B-doped wurtzite GaN with B on 25% of cation sites (fully relaxed Ga36B12N48 supercell, one special quasi-random structure) was studied in r2SCAN+rVV10, where its crystal volume per cation-sublattice site equals 19.59 Å³, its ratio of lattice constants c/a equals 1.644 and its mean internal coordinate u equals 0.3800. Within r2SCAN+rVV10, zb-GaN:Gd with Gd on 41.7% of cation sites (fully relaxed Ga28Gd20N48 supercell, one special quasi-random structure) is found to have a crystal volume per cation-sublattice site of 28.00 Å³.